First-principles data

crystal & space group & method & average Bader volume of Pt [Å³] & average Bader volume of Te [Å³] \\
\hline
PtTe & R-3m, #166 & r2SCAN+rVV10 & 19.5 & 29.0 \\